crystal & space group & theory & E_form [eV/atom] \\
\hline
La3(SeO3)4F & #186 & r2SCAN meta-GGA & -2.21 \\
Na3MnBr6 & #15 & r2SCAN+U+rVV10 & -1.40 \\
La5ZnGe2 & #140 & r2SCAN meta-GGA & -0.59 \\
MgUB2O7 & Pbcm & r2SCAN meta-GGA & -2.95 \\
ScNi2Al & #194 & r2SCAN meta-GGA & -0.54 \\
La7OsCl12 & R-3 & r2SCAN+rVV10 & -2.30 \\
FeCo7 & #123 & r2SCAN meta-GGA & -0.01 \\
La3Cu2Ge3 & #63 & r2SCAN meta-GGA & -0.74 \\
TiGeSe3 & #2 & r2SCAN+rVV10 & -0.81 \\
Sr8AuN2 & #12 & r2SCAN+rVV10 & -0.42 \\
PbAl2Se2S2 & #66 & r2SCAN+rVV10 & -1.02 \\
ScNiRhPt & #47 & r2SCAN meta-GGA & -0.76 \\